First-principles data

crystal & system & theory & remark & log10(k$_{f}$/s⁻¹) at 200 °C & log10(k$_{f}$/s⁻¹) at 300 °C & log10(k$_{f}$/s⁻¹) at 400 °C & log10 of the reverse rate constant in s⁻¹ at 300 °C, per site at unit coverages \\
\hline
detachment of NO from surface-bound Mo(NO), with both NO and Mo staying adsorbed, on Mo(111) & - & harmonic transition-state theory on r2SCAN+rVV10//rev-vdW-DF2 & the same calculation in rev-vdW-DF2 missed its lab check on barriers; only an estimate, as no saddle converged & 8.8 & 9.6 & 10.1 & 8.1 \\
dissociation of adsorbed N2H4 into adsorbed NH2NH and H on O-precovered Ru(0001) (11.8 O atoms per nm²) & 1.02 nm² cell & harmonic transition-state theory on optB88-vdW//rev-vdW-DF2 & the same calculation in rev-vdW-DF2 missed its lab check on clean surfaces' barriers & -1.2 & 1.4 & 3.2 & 3.4 \\